When the (110) surface of NiAu2 (space group I4/mmm) (4.0 Å film) is calculated with HSE (remark: doubtful: it includes the strain energy of another functional's geometry), the surface energy is 0.66 J/m². When BaPtAl2 (space group Cmcm) is calculated with PET-OMAD-S (machine-learned potential) (remark: without LO-TO splitting), the highest zone-center phonon is 336 cm⁻¹.